Calculated properties

Compound  Case  Method  Remark  Result
amorphous HfO2 between Ti3AlC(001) electrodes  model's only Ti atom bonded to three Al, two Hf, one C and one O in the electrode in a stack  PBEsol on r²SCAN geometries  atoms' shifts narrowly missed their lab check; one small model of the interface; the stack's own moments are left out  initial-state contribution to the Ti 2p binding energy shift, referenced to the average over atoms inside the electrode 0.37 eV
amorphous In-Ga mixed oxide with a molar In-to-Ga ratio of 1:1  O atom (bonded to 2 In and 1 Ga; 3.59 Å from the defect) at an O vacancy (charge +2; the missing O was bonded to 2 In and 1 Ga; nearest metals In at 2.1 Å, In at 2.7 Å, Ga at 3.0 Å, Ga at 3.1 Å and Ga at 3.2 Å)  r²SCAN  not checked against measurements; a learned potential made the glass; includes a lasting rearrangement of the glass; without the cell's charged background, about 0.2 eV higher per unit of positive charge; with the core hole its sign may differ  O 1s BE shift (initial state only) vs. mean O BE of the defect-free film -0.94 eV; change in the atom's initial-state O 1s binding energy on introducing the defect -0.29 eV
Si(100)-(2×1) with every dimer capped by one OH and one H, the OH groups aligned on one side of the row  C atom (bonded to 2 H, C and Al; one of 3 alike) of intact adsorbed AlEt3, θ = 0.85 nm⁻²  r²SCAN ΔSCF on r²SCAN+rVV10 geometries  not checked against measurements  C 1s binding energy shift relative to C bonded to 2 H, C and Al in gas-phase triethylaluminum -2.26 eV; initial-state part of the C 1s shift (relative to C bonded to 2 H, C and Al in gaseous AlEt3) -0.80 eV; final-state (screening) part of the C 1s shift (relative to C bonded to 2 H, C and Al in gaseous AlEt3) -1.46 eV
α-cristobalite SiO2(101) with 4.9 single silanols per nm²  N atom (in a molecule with no bond to the surface; bonded to 3 C; accepting an H bond from O) of intact adsorbed NMe3, coverage 0.61 per nm²  PBEsol ΔSCF on r²SCAN+rVV10 geometries  not checked against measurements  core-level N 1s binding-energy shift (relative to N bonded to 3 C in gaseous NMe3) 0.84 eV
porous low-k organosilicate glass (SiCOH) with two methyl groups per three Si atoms (simulated as Si27C18O45H54)  reaction Si-O + HBr → Si-Br + H-O of one molecule with one Si-O bond, one bond chosen for a low TS, 1.64 Å long, coordination 3 O + 1 C at the attacked Si and 2 Si at the leaving O, angle at that O 128°  transition-state theory on r²SCAN+rVV10  not checked against measurements; the glass is a bond-switching model; rough, as the saddle's unstable mode wasn't resolved; no tunnelling or back reaction  decadic logarithm of the kinetic prefactor in s⁻¹ with the zero-point vibrational term at 900 °C 11.3
wurtzite AlN with Ge on 12.5% of the cation sites and compensating vacancies on 4.17% of the cation sites  stress-free, one quasi-random Al40Ge6N48 cell  r²SCAN+rVV10  -  cell volume normalized per cation site 20.91 Å³; ratio of the c to the a lattice parameter 1.603; mean wurtzite u value 0.3820
a-InGaZnO4 obtained at a quenching rate of 270 K ps⁻¹  In atom (bonded to 5 O at 2.07 to 2.20 Å), quenched structure 2, no defects  r²SCAN with semicore states  such values missed their lab check, which had only other elements; a learned potential made the glass  ¹¹⁵In nuclear quadrupole coupling constant (C_Q) -201 MHz
hydrogenated amorphous silicon carbide (a-SiC:H, 42 at.% H, Si40C44H60 cell)  reaction Si-CH3 + HF → Si-F + CH4 of one molecule with one Si-CH3 bond, for cleavage of one typical Si–C bond of length 1.88 Å, Si center bound to 4 C, departing C bound to 3 H and 1 Si, angles at C of 106°, 108° and 120° to the bond  r²SCAN on r²SCAN+rVV10 geometries  not checked against measurements; the glass is a bond-switching model  energy of the pre-reaction complex relative to the gas-phase molecule and the bare glass -0.21 eV
m-HfO2(-111) surface with mixed hydroxylation, 2.3 bridging and 2.3 terminal OH per nm²  reaction O-H* + SiMe2(NMe2)2 → O-SiMe2(NMe2)* + HNMe2 (first ligand exchange), lateral cell area of 1.31 nm²  rev-vdW-DF2//r²SCAN+rVV10  r2SCAN+rVV10 missed its lab check on barriers; a higher saddle may lie on the way; a lower path may exist; other bonds change too; the barrier may be largely the molecule's release from another site  E_b,rev referenced to the adsorbed products 1.18 eV
isolated neutral C–Sb atom pair  most stable electronic state found, E = 0 for the dissociated atoms  scalar-relativistic PBE0  not checked against measurements  interatomic potential at 1.1 Å 34.28 eV; interatomic potential at 1.2 Å 20.22 eV; interatomic potential at 1.3 Å 10.77 eV; interatomic potential at 1.4 Å 4.598 eV; interatomic potential at 1.5 Å 0.731 eV; interatomic potential at 1.6 Å -1.549 eV
F-43m SiGe containing 2.2×10²⁰ cm⁻³ of Sb_Ge defects (0.926% of Ge sites)  ordered alloy phase, periodic dopants in the neutral charge state, undoped r2SCAN lattice vectors, spin-orbit effects omitted  TASK on r²SCAN geometries  not checked against measurements  doping-induced valence band edge shift (aligned at the host cores) -0.014 eV; retained spectral weight at the valence band maximum (VBM) 100 %; projection of the VBM state onto Sb 0.6 %; ΔE_C on doping (host-core aligned) -0.030 eV; unfolded spectral weight of the conduction band minimum 99 %; Sb character of the CBM 1.7 %
Ir(111) surface reaction step IrCl3(s) + SiH3(s) → IrCl2(s) + SiH3Cl(s), with (s) denoting an adsorbed surface species  -  optB88-vdW//rev-vdW-DF2  this method puts whole depositions too far uphill; a bond is so stretched that an adsorbate may be little more than its pieces  energy of reaction with all species adsorbed separately 0.52 eV